Sn at the Σ3 (111)[1-10] symmetric tilt grain boundary in fcc Ir, most stable site, one solute atom per 0.77 nm² by r²SCAN -> shortest Sn-Ir distance from the solute 2.76 Å, net atomic charge of the Sn solute (Bader) 1.18 e, Voronoi atomic volume of segregated Sn 14.9 Å³